Crystal	System	Theory	Remark	Maximum zone-center phonon frequency (no LO-TO splitting) [cm-1]
B19 MoIr	uniaxially strained by -3% along [001]	MACE-MPA-0 (machine-learned potential)	without LO-TO splitting	209